PBEsol on HSE06 geometries run on elemental silicon, substitutional Tc impurity, charge 0, spin 1/2, about D2d symmetry, nucleus: Si with 4 Si at 2.36 Å, 5.93 Å from the atom with the most spin, mean of 4 alike (remark: another electronic state than HSE06's; not a gapped ground state in this method) finished: local spin population from Voronoi analysis = 0.004 electrons
r2SCAN meta-GGA run on added Cu atom in a-In2O3, charge state +1, averaged over the lowest-energy site in each cell (remark: this method missed its lab check; a learned potential made the glass; charge or spin leaves the guest in some cells) finished: minimum interatomic distance to Cu = 1.81 Å
PBEsol on r2SCAN+rVV10 geometries run on Ruddlesden-Popper Sr3Ti2O7 with 2 Sr replaced by Pb per 2 formula units, lowest arrangement found, stress-free, space group P-1, the ideal Ruddlesden-Popper cell's axes a ≤ b (remark: not checked against measurements) finished: mean Born dynamical charge of strontium in the a direction = 2.53 e, average Born effective charge of Sr along the b axis = 2.55 e, average Born effective charge of Sr along the c axis = 2.65 e, mean Born dynamical charge of lead in the a direction = 3.27 e, average Born effective charge of Pb along the b axis = 3.19 e, average Born effective charge of Pb along the c axis = 3.66 e
rev-vdW-DF2 run on CCN adspecies on the Si termination of C54 TiSi2(111) (remark: the surface itself rearranges) finished: adsorbate net charge from Bader charge analysis = -3.57 e, ΔΦ (after minus before adsorption) at one adsorbate per 1.36 nm² = 0.07 eV, harmonic ν_max of the adsorbate = 1116 cm⁻¹
r2SCAN meta-GGA run on Σ13 (31-40)[0001] symmetric tilt grain boundary in hcp Os finished: minimum Os–Os separation = 2.45 Å
r2SCAN+rVV10 run on RuO4 adsorbed on a bare amorphous InGaZnO4 slab, molecular adsorption, coverage 0.86 nm⁻² (remark: one small patch, and a learned potential made the glass) finished: shortest bond from adsorbate Ru to surface O = 2.09 Å, shortest bond from adsorbate O to surface Ga = 2.25 Å, shortest bond from adsorbate O to surface In = 2.23 Å, shortest bond from adsorbate O to surface Zn = 2.03 Å, largest adsorption-induced change in Ru-O bond length = 0.103 Å
RPBE//rev-vdW-DF2 run on reaction Ti(CH3NCH2)(N(CH3)2)3* → Ti(N(CH3)2)3* + CH3NCH2* on Si-terminated TiSi(210) (axes b < c < a) (remark: the barrier may be too low, as DFT didn't follow the whole path) finished: intrinsic activation energy of the surface step, from the adsorbed reactant = 0.07 eV
r2SCAN+rVV10 run on clean Cu(111), reaction Hf(NMe2)4 → C8H23HfN4* + H* (by C-H scission; Hf(NMe2)4 = tetrakis(dimethylamido)hafnium) at a full inhibitor layer of trichloro(propyl)silane (bound by Si(nPr)Cl3 → SiC3H7Cl2* + Cl*; 2.0 per nm²), less one molecule per cell,, 1.48 nm² periodic slab model (remark: not checked against measurements; the inhibitors move aside, over an unknown barrier) finished: ΔETS (vs. separated reactants) = -0.67 eV, ΔE‡ (from the adsorbed state) = 0.59 eV, energy of the adsorbed products relative to the separated reactants = -1.13 eV
HSE06-D3//r2SCAN+rVV10 run on adsorbed O atom on the bare (110) surface of InAs, coverage of 0.64 nm⁻² (remark: the same calculation in r2SCAN+rVV10 missed its lab check; a bond of the surface opens) finished: adsorption energy E_ads (negative = exothermic) = -3.85 eV, adsorption energy relative to ½ O2 = -1.13 eV
ωB97X-D3(BJ) run on gaseous NbMe3⁻, quartet, anion of: trimethylniobium finished: ZPVE = 2.731 eV
ωB97M-V//ωB97X-D3(BJ) run on the gas-phase dissociation SnH3(NiPr2)⁻ → SnH3⁻ + NiPr2 (remark: not checked against measurements; the ion is at best metastable) finished: energy change on dissociation at 0 K = 0.35 eV
harmonic transition-state theory on r2SCAN+rVV10//rev-vdW-DF2 run on reaction SiClOC(CH3)(CHC(CH3)(O))* → acac* + SiCl* on Sc/Si-terminated ScSi(010) (axes c < a < b), acac: acetylacetonate (remark: the same calculation in rev-vdW-DF2 missed its lab check on barriers; the program warned about an electronic state; a bond is so stretched that an adsorbate may be little more than its pieces; the path may rise further; only an estimate, as no saddle converged; further bonds break past the saddle) finished: log10 kb (s⁻¹ per site, unit coverages) at 300 °C = 6.3